Crystal & Space group & lab value & Functional & Result \\
\hline
CdFe$_4$V$_2$O$_{12}$ & R3m, No. 160 & - & r2SCAN+U & largest atom-resolved magnetic moment 3.80 μ_B; saturation magnetic polarisation J$_s$ 0.00 T; FM stabilisation energy against the most favourable competing order -215 meV per magnetic atom \\
CuBe$_4$Zn$_3$P$_5$ (010) surface & Imm2, No. 44 & - & r2SCAN & surface energy per unit area 0.70 J/m² \\
ZnGeAsP & I2$_1$2$_1$2$_1$, No. 24 & - & HSE06 & calculated energy band gap 1.67 eV \\
MnTiO$_3$F & Cc, No. 9 & - & r2SCAN+U & energy gain of the most stable altermagnetic configuration over the lowest non-altermagnetic one -11.3 meV per magnetic atom \\
BeO & P42/mnm & BeO (wurtzite, P63mc): band gap 10.59 eV & r2SCAN & calculated minimum direct energy gap 8.12 eV \\
LaNbSe4 & C2/c & - & r2SCAN+rVV10 & calculated energy band gap 0.24 eV \\
AcThPO2 & P3m1 & - & r2SCAN & shear modulus of elasticity 61 GPa; elastic modulus (E) 156 GPa \\
Pb$_2$BiInTeSe$_3$ & Pmmm, No. 47 & - & r2SCAN+rVV10 & bulk elastic modulus 54 GPa \\